[PW91] monoclinic SnGaScMgN4 (space group Pm, monoclinic), +1.2% (100) biaxial strain: total energy per atom referenced to zero strain = 2.900 meV atom⁻¹, average in-plane normal stress (+ tensile, − compressive) = 2.608 GPa
[DFT-PBE] monoclinic GaB5P6 (space group Cm, monoclinic), -0.75% (001) biaxial strain: total energy per atom referenced to zero strain = 1.832 meV atom⁻¹, average in-plane normal stress (+ tensile, − compressive) = -2.920 GPa
[DFT-PBE] SnS2 (tin disulfide), 2D sheet, uniaxial ε = +4% along the shortest lattice translation: total energy per atom referenced to zero strain = 11.43 meV atom⁻¹, uniaxial stress as force per unit width (positive for tension) = 2.195 N/m
[DFT-PBEsol] rhombohedral Al2BiLaO6 (space group R32, rhombohedral), +1% (0001) biaxial strain: total energy per atom referenced to zero strain = 2.715 meV atom⁻¹, average in-plane normal stress (+ tensile, − compressive) = 4.195 GPa
[PET-OMat-S (machine-learned potential)] β-FeB (space group Pnma), -0.8% biaxial strain in the (001) plane: total energy per atom referenced to zero strain = 1.429 meV atom⁻¹, average in-plane normal stress (+ tensile, − compressive) = -3.651 GPa
[PET-OMAD-S (machine-learned potential)] In6Sb5N (space group P31m), -3.6% biaxial strain in the (0001) plane, other dimensions held: total energy per atom referenced to zero strain = 30.29 meV atom⁻¹, average in-plane normal stress (+ tensile, − compressive) = -4.822 GPa
[PBE+D3(BJ)] trigonal selenium, -3.6% (10-10) biaxial strain: total energy per atom referenced to zero strain = 12.99 meV atom⁻¹, average in-plane normal stress (+ tensile, − compressive) = -2.231 GPa
[PET-OMat-S (machine-learned potential)] monoclinic Zr5Hf2N7 (space group C2/m, monoclinic), +2.4% (010) biaxial strain: total energy per atom referenced to zero strain = 17.88 meV atom⁻¹, average in-plane normal stress (+ tensile, − compressive) = 9.954 GPa
[rigid-ion Morse (force field)] monoclinic ordered Ge0.25Si0.75O2 (space group C2, monoclinic), ε_biax = +1.6% in the (001) plane, all other strains zero: total energy per atom referenced to zero strain = 1.048 meV atom⁻¹, average in-plane normal stress (+ tensile, − compressive) = 0.694 GPa
[optB88-vdW] tetragonal ZnCa2N2 (space group I4/mmm, tetragonal), under uniaxial strain of +2.4% in the [110] direction: total energy per atom referenced to zero strain = 3.709 meV atom⁻¹, axial stress under uniaxial loading (tensile positive) = 3.028 GPa
[MACE-MPA-0 (machine-learned potential)] zinc-blende GaSb (space group F-43m), +3% uniaxial strain along [110]: total energy per atom referenced to zero strain = 5.385 meV atom⁻¹, axial stress under uniaxial loading (tensile positive) = 1.906 GPa
[PET-OMat-S+D3(BJ) (machine-learned potential)] β-tin nitride, -1% (11-20) biaxial strain: total energy per atom referenced to zero strain = 1.737 meV atom⁻¹, average in-plane normal stress (+ tensile, − compressive) = -1.672 GPa
[PET-OMat-S+D3(BJ) (machine-learned potential)] trigonal HfSeS (space group P-3m1, trigonal), -1.5% (0001) biaxial strain: total energy per atom referenced to zero strain = 4.705 meV atom⁻¹, average in-plane normal stress (+ tensile, − compressive) = -2.277 GPa
[DFT-PBEsol] monoclinic CoIrGeSi (space group P21, monoclinic), under uniaxial strain of -1% in the [001] direction: total energy per atom referenced to zero strain = 0.406 meV atom⁻¹, axial stress under uniaxial loading (tensile positive) = -1.023 GPa
[PET-OMat-S (machine-learned potential)] monoclinic Mo3WTa4N8 (space group C2/m, monoclinic), ε_biax = +2.25% in the (010) plane, all other strains zero: total energy per atom referenced to zero strain = 26.67 meV atom⁻¹, average in-plane normal stress (+ tensile, − compressive) = 17.22 GPa
[PET-OMat-S (machine-learned potential)] tetragonal Mn2Na2AsSb (space group P4mm, tetragonal), under uniaxial strain of +2.4% in the [110] direction: total energy per atom referenced to zero strain = 1.143 meV atom⁻¹, axial stress under uniaxial loading (tensile positive) = 0.882 GPa
[AM05] trigonal Al2InP3 (space group P3m1, trigonal), under uniaxial strain of +2% in the [1-100] direction: total energy per atom referenced to zero strain = 3.002 meV atom⁻¹, axial stress under uniaxial loading (tensile positive) = 2.181 GPa
[MACE-MPA-0+D3(BJ) (machine-learned potential)] orthorhombic ZrNBr (zirconium nitride bromide) (space group Pmmn, orthorhombic), ε_biax = +1.6% in the (001) plane, all other strains zero: total energy per atom referenced to zero strain = 6.201 meV atom⁻¹, average in-plane normal stress (+ tensile, − compressive) = 2.843 GPa
[SevenNet-l3i5 (machine-learned potential)] orthorhombic Zr2SrBaO6 (space group Amm2, orthorhombic), +1.5% (001) biaxial strain: total energy per atom referenced to zero strain = 5.766 meV atom⁻¹, average in-plane normal stress (+ tensile, − compressive) = 3.992 GPa
[revPBE] trigonal Hg3SSeTe (space group P3m1, trigonal), -0.8% (0001) biaxial strain: total energy per atom referenced to zero strain = 0.924 meV atom⁻¹, average in-plane normal stress (+ tensile, − compressive) = -0.606 GPa
[MACE-MPA-0 (machine-learned potential)] rock salt rubidium hydride (space group Fm-3m, cubic), -1% (001) biaxial strain: total energy per atom referenced to zero strain = 0.667 meV atom⁻¹, average in-plane normal stress (+ tensile, − compressive) = -0.413 GPa
[DFT-r2SCAN] TlSe-type thallium indium disulfide, +4.5% shear, axes [001] and [100]: total energy per atom referenced to zero strain = 1.591 meV atom⁻¹, shear stress component = 0.446 GPa
[rev-vdW-DF2] monoclinic LuYCl6 (space group C2, monoclinic), under uniaxial strain of +1% in the [100] direction: total energy per atom referenced to zero strain = 0.110 meV atom⁻¹, axial stress under uniaxial loading (tensile positive) = 0.073 GPa
[DFT-PBEsol] KLiTa2O6 (space group R3), +1.5% biaxial strain in the (0001) plane: total energy per atom referenced to zero strain = 2.325 meV atom⁻¹, average in-plane normal stress (+ tensile, − compressive) = 2.438 GPa